{"formula": "GaBiTe₂", "sg": "R3̄m, #166", "xc": "r²SCAN", "remark": "doubtful: the gap is so narrow that the bands may be inverted", "directionally averaged hole effective mass (harmonic mean) [m₀]": 0.054}
{"formula": "Sr₂LuFeO₆", "sg": "Fm3̄m, #225", "xc": "TM", "remark": "not the ground state", "directionally averaged hole effective mass (harmonic mean) [m₀]": 1.516, "largest local spin magnetic moment μ_spin [Bohr magnetons]": 2.345}